DFT results

aqueous cleavage of the Si-Si bond of SiH-Si across the dimer of a nine-atom cage cut from Si(100) and capped with H (a cluster model of silicon) by HF, 3 further explicit waters, etchant at 1 mol/L, direct path with no adduct | ωB97M-V/SMD//B3LYP-D4 (remark: this method missed its lab check; rough, as its top isn't a saddle) | Gibbs free energy of activation ΔG‡ at 25 °C for the greatest climb from the reactants or any previously reached minimum 94.6 kJ mol⁻¹ | common logarithm of the transition-state theory (TST) rate per bond per second in 1 molar etchant at 25 °C -3.8 | base-10 logarithm of the second-order rate constant per bond in L/(mol·s) from the Eyring equation at 25 °C and infinite dilution -3.8